Computed values

NbWS2Te2 (P-6m2), on the lattice of TiWS2Te2
functional: LDA
density of states within about 0.2 eV of the Fermi level: 0.804 states/eV per atom

trigonal Se1 Sn1 Te3 Ti1 (P3m1, trigonal)
functional: r²SCAN
density of states within about 0.2 eV of the Fermi level: 0.534 states/eV per atom

tetragonal Pt$_2$AuCu$_3$ (P4/mmm)
functional: LDA
remark: doubtful: the average over energy may be far from the value at the Fermi level itself, and can even change the other way
density of states within about 0.2 eV of the Fermi level: 0.394 states/eV per atom

Nb3Sc2Zn (P4/mmm)
functional: HSE06
density of states within about 0.2 eV of the Fermi level: 0.774 states/eV per atom